r2SCAN on r2SCAN+rVV10 geometries gives reacted CF2 (turned into CHF2 (with H from the slab, on Si)) on dimerized Si(100) (2×1) with a monolayer of H, one on each dimer atom (θ = 0.85 nm⁻²) (remark: other products may be lower) a shift of the vacuum level by the adsorbate (relative to the adsorbate-free surface) of 0.14 eV.

r2SCAN on r2SCAN+rVV10 geometries predicts that intact adsorbed Ti(OEt)4 on (101) face of alpha-cristobalite SiO$_2$ carrying 4.9 hydroxyls per square nanometre as single silanols (θ = 0.61 nm⁻²) has a shift of the vacuum level by the adsorbate (relative to the adsorbate-free surface) of -0.25 eV.

r2SCAN on r2SCAN+rVV10 geometries gives intact adsorbed AlMe2F on hydroxylated α-Al2O3(0001), with 15.3 bridging OH per nm² (coverage 0.73 per nm²) a shift of the vacuum level by the adsorbate (relative to the adsorbate-free surface) of 0.78 eV.

r2SCAN on r2SCAN+rVV10 geometries gives intact adsorbed MeCHO on non-crystalline Si$_3$N$_4$ functionalized with NH$_2$ at 4.3 groups/nm² and NH at 4.3 groups/nm² (θ = 0.86 nm⁻²) (remark: one small patch, and a learned potential made the glass; the surface is metastable, as it has a lower form; at best metastable, as a reacted form is lower) a shift of the vacuum level by the adsorbate (relative to the adsorbate-free surface) of 0.09 eV.

r2SCAN on r2SCAN+rVV10 geometries predicts that the adsorbed product of the step O-H* + MoO2Cl2 → O-MoO2Cl* + HCl on hydroxylated (001) face of monoclinic-phase ZrO$_2$ bearing 7.5 bridging OH groups per square nanometer (θ = 0.93 nm⁻²) (remark: the product may have lower forms) has a shift of the vacuum level by the adsorbate (relative to the adsorbate-free surface) of 0.68 eV.

r2SCAN on r2SCAN+rVV10 geometries predicts that intact adsorbed AlMe2Cl on AlN(0001), with NH2 on three in four of the top Al atoms and NH3 on the rest (coverage 1.00 per nm²) (remark: the slab has an unscreened polarization field) has a shift of the vacuum level by the adsorbate (relative to the adsorbate-free surface) of 1.52 eV.

r2SCAN on r2SCAN+rVV10 geometries gives intact adsorbed W(CO)6 on bare amorphous InGaZnO4 (coverage 0.86 per nm²) (remark: one small patch, and a learned potential made the glass; a bond of the surface opens) a shift of the vacuum level by the adsorbate (relative to the adsorbate-free surface) of -0.54 eV.

r2SCAN on r2SCAN+rVV10 geometries predicts that intact adsorbed MeOH on surface-fluorinated monoclinic HfO$_2$(001) bearing 7.6 bridging fluorine atoms per square nanometer (θ = 0.95 nm⁻²) (remark: one of several forms of this termination; the surface is metastable, as it has a lower form) has a shift of the vacuum level by the adsorbate (relative to the adsorbate-free surface) of -0.64 eV.

r2SCAN on r2SCAN+rVV10 geometries gives adsorbed atomic O on hydroxyl-terminated MgO(111) with 13.1 bridging OH groups per square nanometer (θ = 1.09 nm⁻²) (remark: at best metastable, as a reacted form is lower) a shift of the vacuum level by the adsorbate (relative to the adsorbate-free surface) of 1.48 eV.